DFT results

CdPtHf4, (100)-oriented film, ~12 Å slab cut parallel to the {001} planes of the tetragonal parent structure / PW91 / N(E) within ~0.2 eV of EF: 1.258 states/eV per atom
ReMoS4 (#8), two-dimensional (2D) nanosheet, 1 ML / MS2 / N(E) within ~0.2 eV of EF: 0.487 states/eV per atom
Al2Co (#164), (11-20)-oriented surface, 6.9-Å-thick slab / DFT (LDA) / N(E) within ~0.2 eV of EF: 0.907 states/eV per atom / spin polarisation of the electronic states near the Fermi level: -34.99 % / largest local spin magnetic moment μ_spin: 0.922 Bohr magnetons
Si2CGe (#156), (11-20)-oriented surface, 8.7-Å-thick slab / DFT (LDA) / N(E) within ~0.2 eV of EF: 0.180 states/eV per atom
Ni2SrGe2 (#139), (100)-oriented surface, 4.2-Å-thick slab / DFT-PBEsol / N(E) within ~0.2 eV of EF: 0.611 states/eV per atom
WNb (#65), (010)-oriented surface, 15.9-Å-thick slab / DFT-PBE / N(E) within ~0.2 eV of EF: 0.807 states/eV per atom
Ti2CrN3 (Immm), (010) surface, 4.2 Å film / DFT-PBEsol / N(E) within ~0.2 eV of EF: 0.431 states/eV per atom / spin polarisation of the electronic states near the Fermi level: 3.25 % / largest local spin magnetic moment μ_spin: 2.427 Bohr magnetons
TiZr2C3 (#71) / DFT-PBE / N(E) within ~0.2 eV of EF: 0.154 states/eV per atom
Nb2CN (P-6m2), (11-20) surface, 6.0 Å film / optB88-vdW / N(E) within ~0.2 eV of EF: 0.642 states/eV per atom
molybdenum phosphide (#187), (11-20)-oriented surface, 8.0-Å-thick slab / DFT-PBE / N(E) within ~0.2 eV of EF: 0.929 states/eV per atom
Ti2HfCN2 (P-3m1), (10-10) surface, 8.0 Å film / optB88-vdW / N(E) within ~0.2 eV of EF: 0.413 states/eV per atom
L21 MnCo2Ti, (110)-oriented surface, 8.3-Å-thick slab / DFT (r2SCAN) (remark: doubtful) / N(E) within ~0.2 eV of EF: 0.615 states/eV per atom / spin polarisation of the electronic states near the Fermi level: -20.83 % / largest local spin magnetic moment μ_spin: 3.761 Bohr magnetons